crystal & space group & method & result \\
\hline
manganese hexafluorozirconate (MnZrF$_6$) & R-3 & r2SCAN+U+rVV10 & G-modulus 20 GPa; E-modulus 44 GPa \\
Sc2TiN3 & Immm & r2SCAN meta-GGA & V/N 10.6 Å³/atom \\